PBEsol gives the (110) surface of Ni in Fm-3m (14.7 Å film) a work function of 4.66 eV. In the lab, it shows a work function of 5.04 eV (fcc, single crystal, (110) face, photoemission).
PBEsol predicts that In4As3Sb in I-42m, No. 121 has a calculated energy band gap of 0.00 eV.
rVV10 gives HfZrSSe3 in P3m1, No. 156 (at a (0001) biaxial strain of +0.75%) a calculated maximum gap around the Fermi energy of 0.341 eV and a calculated energy separation between the highest filled and lowest empty states of 0.341 eV.
LDA gives In2GaAs3(11-20) surface in P3m1, No. 156 (slab thickness = 4.2 Å) a calculated energy band gap of 1.49 eV.